Ta(CH3C(CH2)CH3)Br4 adsorbed on a (110)-oriented, aluminum-terminated Al3Ta substrate by r2SCAN+rVV10//rev-vdW-DF2 (remark: the same calculation in rev-vdW-DF2 missed its lab check) → formation energy w.r.t. Ta(s) + HBr(g) + CH4(g) + H2(g) -2.08 eV
Cl on O's site in amorphous In-Ga oxide (In:Ga = 3:1), at an O site originally bonded to Ga at 1.93 Å, In at 2.14 Å, In at 2.16 Å, In at 2.27 Å, Fermi level at the conduction band minimum, against ½Cl2 and ½O2 by HSE (remark: a learned potential made the glass; not checked against measurements; one site in one model) → defect formation energy, q = +1 2.27 eV
Cl on O's site in amorphous In-Zn oxide (In:Zn = 2:1), mean over sites, Fermi level at the conduction band minimum, against ½Cl2 and ½O2 by HISS (remark: a learned potential made the glass; not checked against measurements; some sites trap no further electrons) → defect formation energy, q = +1 1.37 eV
V_O defect in the interface region of SiO2 on Si(110), 5.5 Å inside amorphous SiO2 from interface 2, site with 2 bonds to Si, EF set at EV of Si, exchange with O2 molecules by HISS (remark: one site in one model; not converged with the cell's size; not checked against measurements) → formation energy (q = +2) 7.80 eV
cyclo-C(CH2CH3)CH2CH2CH2CH2_ads at the Ru(0001) surface by r2SCAN+rVV10//rev-vdW-DF2 (remark: the same calculation in rev-vdW-DF2 missed its lab check; some starts fell apart, so it may be short-lived) → formation energy relative to CH4(g) and H2(g) 4.87 eV
SiH2SiH2 adsorbed on Si-terminated t-MoSi2(112) by rev-vdW-DF2 (remark: this method missed its lab check; some starts fell apart, so it may be short-lived) → formation energy relative to SiH4(g) and H2(g) -1.06 eV
C_i near the SiO2/4H-SiC interface, polar (0001) and (000-1) faces, 2.1 Å into the amorphous SiO2 from interface 1, the Si face, (0001), of 4H-SiC against SiO2, bonded to 1 O at charge +2, bonded to 1 H + 1 O + 1 Si at charge -1, Fermi level at the VBM of 4H-SiC, against graphite by HSE (remark: one site in one model; probably a metastable form; the defect moves or rebonds away from this site; not checked against measurements) → formation energy (q = +1) 2.45 eV
O_i in a-In-Ga-Zn-O (In:Ga:Zn = 5:1:6), at a site where it rests at charge 0 as a peroxide ion, with O bonded to In at 2.17 Å, Zn at 2.21 Å, In at 2.55 Å, and O bonded to In at 2.13 Å, In at 2.38 Å, In at 2.41 Å, Fermi level at the conduction band minimum, against ½O2 by HSE (remark: a learned potential made the glass; not checked against measurements, and a related check on crystals missed; a single hole may be bound too weakly; one site in one model) → defect formation energy, q = -1 0.42 eV
NHN adsorbed on W(110) by optB88-vdW//rev-vdW-DF2 (remark: the same calculation in rev-vdW-DF2 missed its lab check) → formation energy relative to NH3(g) and H2(g) -0.39 eV
O vacancy near the Al2O3/4H-SiC(0001) interface, 2.2 Å into the amorphous Al2O3 from interface 2, the C face, (000-1), of 4H-SiC against Al2O3, at a site bonded to 3 Al, Fermi level at the VBM of 4H-SiC, against O2 molecules by HISS (remark: one site in one model; not checked against measurements) → formation energy (q = 0) 6.50 eV
substitutional F at the O site in a-InGaZnO with In:Ga:Zn = 4:2:3, O site, original bond lengths Ga–O 1.82 Å, Zn–O 1.97 and 2.02 Å, In–O 2.26 Å, EF at the CBM, referenced to ½F2 and ½O2 by r²SCAN (remark: a learned potential made the glass; not checked against measurements; one site in one model; in a larger cell the conduction band may take its electrons) → defect formation energy, q = -1 1.21 eV
one extra H2O molecule (intact or dissociated into two OH groups) in amorphous In-Ga-Zn-O (In:Ga:Zn = 1:2:1), at a site beside a void where it rests at charge 0 as two hydroxyls, with O bonded to Ga at 1.83 Å, In at 2.09 Å, and O bonded to In at 2.13 Å, In at 2.28 Å, Fermi level at the conduction band minimum, against water vapour by DD-PBE0 (remark: a learned potential made the glass; not checked against measurements, and a related check on crystals missed; without dispersion; one site in one model) → defect formation energy, q = 0 -0.98 eV
substitutional N at the O site in a-InGaZnO with In:Ga:Zn = 1:4:1, O position with first-shell Ga at 1.81, 1.91 Å and In at 2.12 Å in the undefected host, EF at the CB minimum, (1/2)N2 and (1/2)O2 as energy references by HSE06 (relaxed in HSE06) (remark: a learned potential made the glass; not checked against measurements, and a related check on crystals missed; one site in one model) → defect formation energy, q = +1 5.62 eV, defect formation energy, q = 0 4.65 eV, defect formation energy, q = -1 3.43 eV
one F atom replacing one O atom in a-InGaZnO4 at a reduced density of 4.75 g/cm³, O site, bond lengths before defect formation: 1.83 Å to Ga, 2.00 Å to Zn, 2.06 Å to In, εF at CBM, vs. ½F2 and ½O2 by HSE06 (relaxed in HSE06) (remark: a learned potential made the glass; not checked against measurements; one site in one model; includes a lasting rearrangement of the glass) → defect formation energy, q = -1 -0.16 eV
F_i in a-In-Ga-Zn-O (In:Ga:Zn = 2:1:3), site occupied as fluoride at defect charge -1, F shared by two Ga cations 1.89 and 2.12 Å away, electron chemical potential at the CBM, ½F2 reference state by DD-PBE0 (remark: a learned potential made the glass; not checked against measurements; one site in one model) → defect formation energy, q = -1 -3.32 eV
chain-C6 adsorbed on Al/Ir-terminated IrAl(110), chain-C6: a chain of bare carbon atoms by optB88-vdW//rev-vdW-DF2 (remark: the same calculation in rev-vdW-DF2 missed its lab check) → formation energy relative to CH4(g) and H2(g) 11.49 eV
SiH2OCH(CH2N(CH3)2)(CH3) adsorbed on Si-terminated NiSi2(111) by RPBE//rev-vdW-DF2 (remark: the same calculation in rev-vdW-DF2 missed its lab check) → ΔE_form against gas-phase CH4, NH3, H2O, SiH4 and H2 5.22 eV
CH2CHC adsorbate on Ru/Si-terminated RuSi(110) in the CsCl structure by optB88-vdW//rev-vdW-DF2 (remark: the same calculation in rev-vdW-DF2 missed its lab check) → formation energy relative to CH4(g) and H2(g) 3.32 eV
CHCHCHCHC adsorbed on Ni(111) by rev-vdW-DF2 (remark: this method missed its lab check) → formation energy relative to CH4(g) and H2(g) 5.12 eV
Rh(CH3)(CO)2 on the Al/Rh-terminated (110) surface of RhAl by optB88-vdW//rev-vdW-DF2 (remark: the same calculation in rev-vdW-DF2 missed its lab check) → formation energy w.r.t. Rh(s) + CH4(g) + H2O(g) + H2(g) 2.97 eV
CH2NC(CH3)NCH on the Al/Co-terminated (110) surface of CoAl by r2SCAN+rVV10//rev-vdW-DF2 (remark: the same calculation in rev-vdW-DF2 missed its lab check; the slab's lower magnetic state isn't used) → formation energy taking CH4(g), NH3(g) and H2(g) as reference states 4.46 eV
Ir(cyclo[CCH2CH2CHCHCH2CH2CH])Cp adsorbed on Ir(111) by optB88-vdW//rev-vdW-DF2 (remark: the same calculation in rev-vdW-DF2 missed its lab check) → E_f [reference phases: Ir(s), CH4(g), H2(g)] 11.02 eV
Cu(111) with adsorbed CH2NH2 by r2SCAN+rVV10//rev-vdW-DF2 (remark: the same calculation in rev-vdW-DF2 missed its lab check) → formation energy taking CH4(g), NH3(g) and H2(g) as reference states 1.30 eV
CHCHCHC(CH)CHC adsorbed on Rh(111) precovered with 4.0 CO per nm², 1.01 nm² cell by optB88-vdW//rev-vdW-DF2 (remark: the same calculation in rev-vdW-DF2 missed its lab check on clean surfaces) → formation energy relative to CH4(g) and H2(g) 6.74 eV, ΔE_ads relative to the clean surface (positive = weaker adsorption) -0.13 eV